formula; symmetry; system; theory; result; measured
α-titanium; P6₃/mmc, No. 194; under 12 GPa pressure; r2SCAN meta-GGA; minimum optical phonon frequency ω_min at the Γ point (imaginary modes negative) 145.0 cm-1; -
Nb₃CN₂; I4/mmm, No. 139; -; DFT (PBEsol); compression modulus 321 GPa; -
tin dioxide; I-42d, No. 122; -; DFT (PBE); computed band gap 2.42 eV; SnO2 (tetragonal): band gap = 3.6 eV (bulk value)
InAuPdSb; P3m1, No. 156; -; DFT (PBEsol); average volume per atom 21.0 Å³ per atom; -